Calculations on Cs2ClBr [P4/mmm] (biaxially strained by +3% in the (001) plane) with DFT-PBEsol (remark: without LO-TO splitting) yield a highest zone-center phonon of 81 cm⁻¹.
Calculations on BeZn2S2Te [Imm2] with MACE-MPA-0 (machine-learned potential) yield a formation energy of -0.65 eV per atom.